Simulation summary

DFT-PBEsol run on Ga4P3As (Cc), neutral H interstitial, 32-atom cell finished: calculated widest DOS gap near the Fermi level EF = 0.700 eV, calculated energy of the lowest unoccupied state relative to the highest occupied state = 0.000 eV; vs experiment: GaP0.75As0.25 (alloy, F-43m): band gap 2.12 eV (300 K, indirect, single-crystal epitaxial film, optical measurement)
DFT-PBEsol run on triclinic CaGe2O5 (P-1), germanium-site indium (site 1 of 3), 1 out of 8 finished: cell spin magnetic moment = 1 μ_B, largest single-site spin moment (m_max) = 0.198 μ_B
DFT-HSE06 run on tetragonal Ti5Se4 (I4/m), (110)-oriented surface, thickness t = 13.6 Å finished: D(E) averaged from about 0.2 eV below to about 0.2 eV above EF = 0.469 states/eV per atom
DFT-PBEsol run on orthorhombic MgPb2SSe2 (Imm2), (010)-oriented surface, thickness t = 5.9 Å finished: electron affinity = 3.28 eV
DFT-HSE06 run on tetragonal MnFe4PtNi4 (P4mm), (110)-oriented surface, thickness t = 3.6 Å finished: electron work function = 4.43 eV
r2SCAN+rVV10 run on tetragonal SrY2F8 (P4/mmm), fluorine-site oxygen, 1 out of 24 finished: cell spin magnetic moment = 1 μ_B, largest single-site spin moment (m_max) = 0.895 μ_B
rVV10 run on monoclinic C2NH8Br (P2_1/m), bromine-site selenium, 1 out of 4 finished: calculated widest DOS gap near the Fermi level EF = 3.472 eV, calculated energy of the lowest unoccupied state relative to the highest occupied state = 0.169 eV
DFT-PBEsol run on MgScZnIn (F-43m), Au substituting for Mg, 1 in 8 finished: D(E) averaged from about 0.4 eV below to about 0.4 eV above EF = 0.376 states/eV per atom
r2SCAN+SOC run on orthorhombic Ti5Pd (Cmmm), (100)-oriented surface, thickness t = 6.6 Å finished: electron work function = 4.25 eV
BLYP+D3(BJ) run on orthorhombic SrGa2O4 (Ama2) finished: calculated widest DOS gap near the Fermi level EF = 2.985 eV, calculated energy of the lowest unoccupied state relative to the highest occupied state = 2.985 eV; vs experiment: SrGa2O4 (phase not stated): optical gap 4.7 eV (optical absorption)
DFT-HSE06 run on La2Rh4AgSn3 (C222), Sb substituting for Sn (8-fold site), 1 in 9 finished: D(E) averaged from about 0.4 eV below to about 0.4 eV above EF = 0.446 states/eV per atom
HSEsol run on LuRe2 (P63/mmc), (10-10) surface, 9.2 Å film finished: electron work function = 3.38 eV